Computed values

r2SCAN molecular dynamics predicts that the recoil ejection of NH from the surface of β-Si3N4(0001) with F and NH coverages of 6.0 and 6.0 nm⁻² (kick 25° from the outward normal at a random open azimuth to the group NH as a whole, which has 2 N-Si bonds to the surface and whose N lies 1.32 Å below the highest atom, 1.50 nm² cell at 0 K, one trajectory after a recoil of 11.47 eV) has a force pulling the NH back (at 63.46 fs) of 0.01 eV/Å.